Computed values

HSE03+SOC gives orthorhombic YBiO2Se [Cmcm] a mh* (harmonic average over directions) of 0.574 m_e and a formation energy referenced to the I4/mmm phases of Bi2O2Se and Y2O2Se of 10.01 meV/atom. r2SCAN+rVV10 predicts that a substitutional Te impurity at the Cu site in chalcopyrite CuBS2 (1 out of 8) (remark: doubtful) has a M_tot per cell of 1 μB and a maximum site-projected spin moment of 0.283 μB. LDA gives monoclinic Rh18BiP11 [C2] an average DOS within approximately ±0.4 eV of the Fermi level of 0.426 states/eV per atom. vdW-DF-cx predicts that rhombohedral RhPt2Zn [R-3m] (remark: doubtful: it includes the strain energy of another functional's geometry) has a formation energy from the elements of -0.21 eV/atom. HISS gives a (11-20)-oriented rhombohedral KIrF6 surface [R-3m] (11.4 Å thick) a valence band maximum below the vacuum level of 9.56 eV. HSE06 gives the (010) surface of Ba5Ca [Amm2] (6.4 Å film) a theoretical band gap of 0.00 eV. r2SCAN+D3(BJ) predicts that a neutral Zn-on-Ir antisite defect in tetragonal IrPdZnSn [I-4m2] (cell size N_atoms = 32) has an average DOS within approximately ±0.4 eV of the Fermi level of 0.385 states/eV per atom. r²SCAN gives a (11-20)-oriented film of CoCuSn4 (~9 Å thick ({110} of the parent cubic lattice), outermost Sn replaced by Ag) (remark: doubtful) a theoretical band gap of 0.00 eV. LDA predicts that a neutral Mg vacancy defect in rhombohedral Sr3MgAl8 [R3m] (cell size N_atoms = 48) has an average DOS within approximately ±0.4 eV of the Fermi level of 0.546 states/eV per atom. PBEsol predicts that Se substituting for O in rhombohedral BaBiO3 [R-3] (1 in 18) (remark: doubtful: the average over energy may be far from the value at the Fermi level itself, and can even change the other way) has an average DOS within approximately ±0.4 eV of the Fermi level of 0.092 states/eV per atom. HSE06 gives a neutral O vacancy defect (site 2 of 3) in monoclinic Rb4K2Fe2O5 [Cm] (cell size N_atoms = 26) a theoretical maximum gap around the Fermi energy of 1.641 eV, a theoretical electronic gap between occupied and empty levels of 0.382 eV, a M_tot per cell of 2 μB and a maximum site-projected spin moment of 3.378 μB. r²SCAN gives cubic MnAu2Ga [Fm-3m] an average DOS within approximately ±0.4 eV of the Fermi level of 0.347 states/eV per atom, a degree of spin polarisation around EF of -21.18 % and a maximum site-projected spin moment of 4.259 μB. mBEEF predicts that orthorhombic Ca2LaIr [Pnma] (remark: doubtful: it includes the strain energy of another functional's geometry) has a formation energy from the elements of -0.36 eV/atom. r2SCAN0 predicts that P substituting for N (next to 1 N) in BaWN3 [C2/m] (1 in 18) has a theoretical maximum gap around the Fermi energy of 2.872 eV and a theoretical electronic gap between occupied and empty levels of 2.872 eV. optB88-vdW gives B20 NiSi [P213] an average DOS within approximately ±0.4 eV of the Fermi level of 0.356 states/eV per atom. PBEsol predicts that a neutral Se-on-In antisite defect in rhombohedral ordered InTe0.5Se0.5 [R-3m] (cell size N_atoms = 28) has an average DOS within approximately ±0.4 eV of the Fermi level of 0.436 states/eV per atom. GLLB-SC predicts that tetragonal Tl2ZnF4 [I4/mmm] has a mh* (harmonic average over directions) of 3.487 m_e. HSE06 gives a substitutional Po impurity at the Te site in a sheet of TeSe2 (1 out of 12) an average bond length at the dopant site (4 nearest neighbors) of 2.886 Å. MS0 gives the (100) surface of CuIn2AsS2 [I-4m2] (10.2 Å film) (remark: doubtful: it includes the strain energy of another functional's geometry) a surface energy σ of 0.49 J/m^2. HISS predicts that a two-dimensional (2D) nanosheet of InGaSeTe (remark: doubtful) has a valence band maximum below the vacuum level of 6.05 eV. PBEsol gives a (100)-oriented monoclinic FePdNi4 surface [C2/m] (3.8 Å thick) a mean NN distance of 2.374 Å, a geometric slab thickness excluding atomic radii of 2.326 Å and a minimum distance between any two atoms of 2.326 Å. HSE06 gives a (110)-oriented monoclinic Ti4TaAl5 surface [P2/m] (5.2 Å thick) (remark: doubtful: it includes the strain energy of another functional's geometry) a surface energy σ of 2.26 J/m^2. BLYP predicts that CaAg2SiSe4 [I222] has a conduction-band effective mass of 0.21 m_e. TM gives a (010)-oriented orthorhombic TiW2NbO8 surface [Imm2] (6.9 Å thick) (remark: doubtful: it includes the strain energy of another functional's geometry) a surface energy σ of 1.18 J/m^2.